compound; case; functional; remark; phonon thermal conductivity at 200 K [W m⁻¹ K⁻¹]; phonon thermal conductivity at 400 K [W m⁻¹ K⁻¹]; phonon thermal conductivity at 600 K [W m⁻¹ K⁻¹]
monoclinic gallium sesquioxide; P-on-Ga substitution (PGa), tetrahedral Ga site, charge +2, no free-carrier scattering, 1e20 defects/cm³, averaged over directions; r2SCAN + T-matrix and Boltzmann transport; "this method missed its lab check on dopants that give free carriers; the defect's scattering is probably a little low"; 24.1; 11.7; 7.90